DFT results

At the r2SCAN with HSE06 band edges level, a W dopant on a B site (W_B) in cubic AsB (F-43m) (remark: spin-orbit coupling matters here, and is left out; less sure for a partly filled d or f shell) shows a trap level Et − Ev (+/0) of 0.60 eV, a donor ionization energy (+/0) of 1.23 eV, an acceptor ionization energy (0/-) of 1.12 eV and a trap depth Ec − Et (0/-) of 0.70 eV.
At the HSE06+rVV10 on r2SCAN+rVV10 geometries level, one W atom on free-standing pristine monolayer 1H-MoS₂, at 6% biaxial tension (remark: not checked against measurements; assumes that the spin changes freely) shows a penetration barrier through the sheet from the landing site of 2.52 eV.